Computed values

formula & method & remark & Nb-Si distance (new bond, first product) [Å] & Mayer bond order (MBO) of the newly formed Nb–Si bond in the first product & net atomic charge of Nb in the first product by Hirshfeld partitioning [e] \\
\hline
silyl-transfer reaction NbBr5 + SiH2Cl2 → Nb(SiHCl2)Br4 + HBr in the gas phase & ωB97X-D3(BJ) & an atom bridges the metal and another atom in the product & 2.55 & 0.91 & 0.50 \\